DFT results

With r2SCAN molecular dynamics, we obtain for the recoil ejection of HfCl2 from the surface of rearranged form of bare monoclinic HfO2(001), then modified (added HCl: 5.7 per nm²) (E_kick = 10.75 eV away from the surface along its normal, on HfCl2 as a whole incl. bridging ligands, single run, 5 Hf-O and 1 Cl-Hf anchoring bonds, Hf 2.20 Å below the topmost atom, 1.06 nm² cell, 0 K, fragment tracked as kicked atoms with attached ligands, dissociated ones removed) (remark: may be off, as the trajectory didn't conserve energy well) a maximum force holding the departing fragment back of 4.92 eV/Å and a Δz of the departing fragment at the maximum restoring force of 0.46 Å.